Q: What does ωB97M-V//ωB97X-D3(BJ) give for gaseous nOctSH (name: 1-octanethiol) (remark: the ion is at best metastable)?
A: The S-centred 3p character of the orbital holding the additional electron in the fragmented anion is 98 % and the excess-electron orbital RMS radius, dissociated anion is 1.4 angstrom.